Calculated properties

When BeCd2S2Se (I4mm, No. 107) is calculated with GGA-PBEsol, the formation energy is -0.36 eV per atom.
When HgGaSbSe (R3m) is calculated with SG4, the elastic constant C44 is 20.01 GPa, the Poisson's ratio (Hill average) is 0.307, the longitudinal speed of sound in a polycrystal is 3.428 km/s, the transverse speed of sound in a polycrystal is 1.808 km/s and the elastic Debye temperature is 196.8 K.